Calculated properties

Task: estimate the HSE06 result for orthorhombic MnFe<sub>5</sub>Co<sub>6</sub> (Cmmm).
Answer: magnetization M 2.44 μ_B/atom

Task: estimate the LDA result for tetragonal Fe<sub>2</sub>NiPd (P4/nmm).
Answer: magnetization M 1.52 μ_B/atom